According to GGA-PBEsol, CaPd$_6$In$_6$ [Immm, #71] has a formation energy of -0.56 eV per atom.
At the r2SCAN+D3(BJ) level, Cs2AuAs [Cmcm] (remark: doubtful: it includes the strain energy of another functional's geometry) shows a formation energy of -0.61 eV per atom.
At the BLYP level, CaSc$_2$Zn$_9$ [C2/m, #12] (remark: doubtful: it includes the strain energy of another functional's geometry) shows a formation energy of -0.33 eV per atom.
According to PET-OMAD-S (machine-learned potential), ordered NbW$_{0.5}$Mo$_{1.5}$ [Cmmm, #65] has a formation energy of -0.09 eV per atom.
According to PET-MAD-S 1.6 (machine-learned potential), Fr$_2$Zn$_2$Te$_3$ [C2/m, #12] has a formation energy of -0.85 eV per atom.
According to r²SCAN, Ta3V3Si2Ge [P-6] has a formation energy of -0.57 eV per atom.
At the LDA level, Zr2Se3Te [Cm] (remark: doubtful: it includes the strain energy of another functional's geometry) shows a formation energy of -1.26 eV per atom.
According to PET-MAD-S 1.6 (machine-learned potential), ordered K$_{0.5}$Na$_{0.5}$Li$_2$AgI$_4$ [Cm, #8] has a formation energy of -1.26 eV per atom.
At the optB86b-vdW level, RhCo$_2$NiAl$_4$ [R$\bar{3}$m, #166] shows a formation energy of -0.71 eV per atom.
At the LDA level, Y$_4$N$_2$SSe$_2$ [C2/m, #12] (remark: doubtful: it includes the strain energy of another functional's geometry) shows a formation energy of -2.24 eV per atom.
According to r2SCAN+D3(BJ)-ATM, Ba$_4$Sr$_4$Ca$_5$ [I4/m, #87] (remark: doubtful: it includes the strain energy of another functional's geometry) has a formation energy of 0.04 eV per atom.
According to r²SCAN, Ge4Sn [C2/m] has a formation energy of 0.03 eV per atom.
At the GGA-PBEsol level, CoSn$_2$ [I4/mcm, #140] shows a formation energy of -0.14 eV per atom.
At the PET-OMat-S (machine-learned potential) level, Ac2S2Te [P-3m1] shows a formation energy of -2.05 eV per atom.
At the HSE06 level, ordered Ta$_{1.5}$Nb$_{0.5}$SnO$_6$ [P1, #1] shows a formation energy of -2.54 eV per atom.
According to SevenNet-0 (machine-learned potential), Sc$_2$Cu$_5$NiGe [Cm, #8] has a formation energy of -0.31 eV per atom.